Computed values

With PBEsol + Boltzmann transport with a constant mean free path, we obtain for V2CAs MAX phase (DFT-r2SCAN optimised crystal structure) (remark: the same calculation in r2SCAN missed its lab check) a low-field ordinary Hall constant at 295 K for a field applied along the a direction (positive if hole-like) of -0.823 ×10⁻¹⁰ m³/C, an ordinary Hall resistivity per unit field ρ_H/B at 295 K for weak B along c (negative for electron-like conduction) of -3.17 ×10⁻¹⁰ m³/C and an ordinary R_H at 295 K (low-field limit, directional average, negative if electron-like) of -1.60 ×10⁻¹⁰ m³/C.
With r2SCAN + Boltzmann transport with a constant mean free path, we obtain for MoSi2-type Ti2Zn (DFT-r2SCAN optimised crystal structure) (remark: this method missed its lab check) a low-field ordinary Hall constant at 295 K for a field applied along the a direction (positive if hole-like) of -0.813 ×10⁻¹⁰ m³/C, an ordinary Hall resistivity per unit field ρ_H/B at 295 K for weak B along c (negative for electron-like conduction) of -1.01 ×10⁻¹⁰ m³/C and an ordinary R_H at 295 K (low-field limit, directional average, negative if electron-like) of -0.879 ×10⁻¹⁰ m³/C.
With r2SCAN + SOC + Boltzmann transport with a constant relaxation time, we obtain for LaZn5 in P6/mmm (DFT-r2SCAN optimised crystal structure) (remark: the same calculation in r2SCAN missed its lab check on Hall coefficients for a constant mean free path) a low-field ordinary Hall constant at 295 K for a field applied along the a direction (positive if hole-like) of 4.06 ×10⁻¹⁰ m³/C, an ordinary Hall resistivity per unit field ρ_H/B at 295 K for weak B along c (negative for electron-like conduction) of 8.72 ×10⁻¹⁰ m³/C and an ordinary R_H at 295 K (low-field limit, directional average, negative if electron-like) of 5.61 ×10⁻¹⁰ m³/C.
With LAK + Boltzmann transport with a constant mean free path, we obtain for HfSiSe in P4/nmm (DFT-r2SCAN optimised crystal structure) (remark: the same calculation in r2SCAN missed its lab check; so anisotropic that a polycrystal's value can lie far from the mean) a low-field ordinary Hall constant at 295 K for a field applied along the a direction (positive if hole-like) of -25.9 ×10⁻¹⁰ m³/C, an ordinary Hall resistivity per unit field ρ_H/B at 295 K for weak B along c (negative for electron-like conduction) of 1.52 ×10⁻¹⁰ m³/C and an ordinary R_H at 295 K (low-field limit, directional average, negative if electron-like) of -16.8 ×10⁻¹⁰ m³/C.
With r2SCAN + SOC + Boltzmann transport with a constant relaxation time, we obtain for Zr3Al in Pm-3m (DFT-r2SCAN optimised crystal structure) (remark: the same calculation in r2SCAN missed its lab check on Hall coefficients for a constant mean free path; the mean Hall coefficient's sign depends on the scattering that is assumed) an ordinary Hall coefficient R_0 in the weak-field limit at 295 K (negative for electron-like carriers) of 2.07 ×10⁻¹⁰ m³/C.
Calculations on Pd5AgP in P4/mmm (DFT-r2SCAN optimised crystal structure) with LAK + Boltzmann transport with a constant mean free path (remark: the same calculation in r2SCAN missed its lab check) yield a low-field ordinary Hall constant at 295 K for a field applied along the a direction (positive if hole-like) of -2.44 ×10⁻¹⁰ m³/C, an ordinary Hall resistivity per unit field ρ_H/B at 295 K for weak B along c (negative for electron-like conduction) of -0.144 ×10⁻¹⁰ m³/C and an ordinary R_H at 295 K (low-field limit, directional average, negative if electron-like) of -1.68 ×10⁻¹⁰ m³/C.
Calculations on LiCaSi2 in Pnma (r2SCAN structure, axes b < a < c) with LAK + Boltzmann transport with a constant mean free path (remark: the same calculation in r2SCAN missed its lab check; so anisotropic that a polycrystal's value can lie far from the mean) yield a low-field ordinary Hall constant at 295 K for a field applied along the a direction (positive if hole-like) of 4.49 ×10⁻¹⁰ m³/C, an ordinary R_H at 295 K (H ∥ b, low-field limit, negative if electron-like) of 7.59 ×10⁻¹⁰ m³/C, an ordinary Hall resistivity per unit field ρ_H/B at 295 K for weak B along c (negative for electron-like conduction) of 4.71 ×10⁻¹⁰ m³/C and an ordinary R_H at 295 K (low-field limit, directional average, negative if electron-like) of 5.60 ×10⁻¹⁰ m³/C.
With HSE06 + Boltzmann transport with a constant mean free path, we obtain for Pd3Ga7 in Im-3m (r2SCAN structure) (remark: the same calculation in r2SCAN missed its lab check; the mean Hall coefficient's sign depends on the scattering that is assumed) an ordinary Hall coefficient R_0 in the weak-field limit at 295 K (negative for electron-like carriers) of 2.44 ×10⁻¹⁰ m³/C.